{"compound": "chalcostibite CuSbS2", "space_group": "Pnma", "method": "r2SCAN+rVV10 and r2SCAN", "effective mass of the hole polaron [mₑ]": 3.8}
{"compound": "Sc3RhC4", "space_group": "C2/m", "method": "r2SCAN meta-GGA", "lowest bulk plasmon energy [eV]": 13.89, "width of the hyperbolic frequency range [eV]": 0.08}
{"compound": "Bi2B8O15", "space_group": "P-1", "system": "electrons", "method": "HSE06 + SOC", "remark": "The electrons are so heavy that they may hop rather than move in bands, which the calculation assumes", "Seebeck coefficient (1e+18 cm⁻³ doping, 900 K) [uV/K]": -772, "Seebeck coefficient (1e+19 cm⁻³ doping, 900 K) [uV/K]": -573, "Seebeck coefficient (1e+20 cm⁻³ doping, 900 K) [uV/K]": -375, "Seebeck coefficient (1e+21 cm⁻³ doping, 900 K) [uV/K]": -175}
{"compound": "Ta3Mo2Au", "space_group": "P4/mmm", "system": "197Au Mössbauer spectroscopy", "method": "r2SCAN meta-GGA", "nuclear quadrupole splitting of Au [mm/s]": -1.65, "electric field gradient Vzz at Au [×10²¹ V/m²]": -15.6, "ηQ(Au)": 0.00}
{"compound": "Ti3Co2Al", "space_group": "P4/mmm", "method": "r2SCAN + SOC", "magnetocrystalline anisotropy constant [MJ/m³]": -0.024, "E_MAE [meV per magnetic atom]": -0.0063}
{"compound": "Sr2CuAl", "space_group": "R3m", "method": "r2SCAN+rVV10", "electric field gradient Vzz at Cu [×10²¹ V/m²]": 5.04, "ηQ(Cu)": 0.00, "Cu NQCC (absolute value) [MHz]": 26.8, "frequency of the uppermost Cu NQR line [MHz]": 13.4, "electric field gradient Vzz at Al [×10²¹ V/m²]": 2.09, "ηQ(Al)": 0.00}
{"compound": "Ti2MoGa", "space_group": "P4/mmm", "method": "r2SCAN meta-GGA", "lowest bulk plasmon energy [eV]": 15.32, "width of the hyperbolic frequency range [eV]": 0.00}
{"compound": "51R-SiC", "space_group": "R3m", "system": "holes", "method": "r2SCAN + SOC", "Seebeck coefficient (1e+18 cm⁻³ doping, 300 K) [uV/K]": 604, "Seebeck coefficient (1e+19 cm⁻³ doping, 300 K) [uV/K]": 406, "Seebeck coefficient (1e+20 cm⁻³ doping, 300 K) [uV/K]": 213, "Seebeck coefficient (1e+21 cm⁻³ doping, 300 K) [uV/K]": 69}
{"compound": "IrIn6", "space_group": "P4/mmm", "system": "193Ir Mössbauer spectrum", "method": "r2SCAN meta-GGA", "nuclear quadrupole splitting of Ir [mm/s]": 0.24, "electric field gradient Vzz at Ir [×10²¹ V/m²]": 1.54, "ηQ(Ir)": 0.00}
{"compound": "LaMgPt2Si2", "space_group": "P-3m1", "method": "r2SCAN meta-GGA", "electric field gradient Vzz at Pt [×10²¹ V/m²]": 19.6, "ηQ(Pt)": 0.00}
{"compound": "SrPt3Si2", "space_group": "P63/mmc", "method": "r2SCAN meta-GGA", "T_vis of a 10 nm film [%]": 32}
{"compound": "Ti5VZn2", "space_group": "I4/mmm", "method": "r2SCAN meta-GGA", "Curie temperature TC [K]": 169, "mean-field transition temperature TMF [K]": 220, "Curie–Weiss temperature [K]": 220, "bandwidth of the spin-wave dispersion [meV]": 130}